{"compound": "gamma′-Ni3Al", "space_group": "Pm-3m", "system": "Sb substituting for Al, 1 in 8", "method": "HSEsol", "remark": "doubtful", "total spin moment per cell [μ_B]": 10.46}
{"compound": "MoTa2ZrS8", "space_group": "No. 25", "system": "neutral Ta vacancy (V_Ta) (site 2 of 2), supercell of 24 atoms", "method": "HSE06", "remark": "doubtful: the cells may be in different spin or electronic states, so their differences needn't come from the stated change", "total spin moment per cell [μ_B]": 0.979, "maximum local spin moment [μ_B]": 0.726}
{"compound": "Cd3Mg3Se4Te2", "space_group": "No. 1", "system": "neutral Cd vacancy (V_Cd) (site 2 of 3), supercell of 24 atoms", "method": "r2SCAN", "remark": "doubtful: the moment doesn't fit the electron count, so bands are partly filled on this k-mesh", "total spin moment per cell [μ_B]": 1.65, "maximum local spin moment [μ_B]": 0.232}
{"compound": "Zr2HfS4Se2", "space_group": "No. 156", "system": "vanadium incorporated on the Hf sublattice, substitution level 1/4", "method": "MS0", "remark": "doubtful: the moment doesn't fit the electron count, so bands are partly filled on this k-mesh", "total spin moment per cell [μ_B]": 1.223, "maximum local spin moment [μ_B]": 1.566}
{"compound": "Ga2Al5PAs6", "space_group": "Cm", "system": "neutral Al vacancy (site 4 of 5), 28-atom cell", "method": "TASK", "remark": "doubtful: the moment doesn't fit the electron count, so bands are partly filled on this k-mesh", "total spin moment per cell [μ_B]": 0.832, "maximum local spin moment [μ_B]": 0.178}
{"compound": "Bi2SrO4", "space_group": "No. 12", "system": "Na incorporated on the Sr sublattice (Na_Sr), substitution level 1/4", "method": "vdW-DF2", "total spin moment per cell [μ_B]": 1, "maximum local spin moment [μ_B]": 0.400}
{"compound": "KCsSiH6", "space_group": "No. 216", "system": "Sb incorporated on the Si sublattice (Sb_Si), substitution level 1/8", "method": "r2SCAN", "remark": "doubtful: the moment doesn't fit the electron count, so bands are partly filled on this k-mesh", "total spin moment per cell [μ_B]": 0.750, "maximum local spin moment [μ_B]": 0.070}
{"compound": "Fe2TiO5 (ferric titanate)", "space_group": "No. 15", "system": "Ni incorporated on the Fe sublattice (Ni_Fe), substitution level 1/8", "method": "optB88-vdW", "total spin moment per cell [μ_B]": 2, "maximum local spin moment [μ_B]": 3.711}
{"compound": "TiSi3C4", "space_group": "No. 156", "system": "Ta incorporated on the Ti sublattice (Ta_Ti) (site 2 of 2), dopant: Ta, 12.5%", "method": "mTASK", "total spin moment per cell [μ_B]": 1, "maximum local spin moment [μ_B]": 0.162}
{"compound": "monoclinic zinc tungstate", "system": "Ru incorporated on the W sublattice (Ru_W), substitution level 1/4", "method": "r2SCAN", "total spin moment per cell [μ_B]": 2}
{"compound": "brownmillerite-type dicalcium aluminate", "system": "Ag incorporated on the Ca sublattice (Ag_Ca), substitution level 1/8", "method": "r2SCAN", "total spin moment per cell [μ_B]": 1, "maximum local spin moment [μ_B]": 0.405}
{"compound": "Ga3AlN3P", "space_group": "Pm", "system": "neutral Ga vacancy (site 3 of 3), 32-atom cell", "method": "r2SCAN", "total spin moment per cell [μ_B]": 1, "maximum local spin moment [μ_B]": 0.280}
{"compound": "MgVO3", "space_group": "Cmcm", "system": "As substituting for O (4-fold site), 1 in 18", "method": "vdW-DF-cx", "total spin moment per cell [μ_B]": 5, "maximum local spin moment [μ_B]": 0.972}
{"compound": "rutile germanium dioxide", "system": "B incorporated on the Ge sublattice (B_Ge), dopant: B, 25%", "method": "PBEsol", "remark": "doubtful: the moment doesn't fit the electron count, so bands are partly filled on this k-mesh", "total spin moment per cell [μ_B]": 0.879, "maximum local spin moment [μ_B]": 0.255}
{"compound": "AgYSSe", "space_group": "No. 166", "system": "P incorporated on the S sublattice (P_S), substitution level 1/8", "method": "r2SCAN", "total spin moment per cell [μ_B]": 1, "maximum local spin moment [μ_B]": 0.398}
{"compound": "tetragonal iron disilicide", "system": "Co incorporated on the Fe sublattice (Co_Fe), dopant: Co, 12.5%", "method": "PBEsol", "remark": "doubtful", "total spin moment per cell [μ_B]": 0.741}